First-principles data

When Ca2H3NO6 [P-62m, No. 189] is calculated with LDA, the CBM effective mass is 1.85 mₑ. When demicheleite-(Br) (BiSBr) [Pnma, No. 62] (under biaxial strain of +3% in the (100) plane, other dimensions fixed) is calculated with PBE+D3(BJ), the E(ε) − E(0) is 8.794 meV per atom and the avg. in-plane stress (+ = tension) is 1.643 GPa.